formula, system, method, remark, energy to remove the two co-adsorbed product molecules to the gas phase [eV]
α-cristobalite SiO2(101) surface with 4.9 single silanols/nm², "etch step (*O)SnF3 + HF(g) + H2O(g) → *OH + H2O(g) + SnF4(g) (HF breaking the last Sn-O back bond, with H2O as the proton's relay; once the site has reacted with 2 HF; Sn in place of the reacting Si atom; the site also has a dative bond to *OH), simulation cell of 1.63 nm²", RPBE//r2SCAN+rVV10, not checked against measurements; a better way to the gas may need less; other bonds change too, 0.29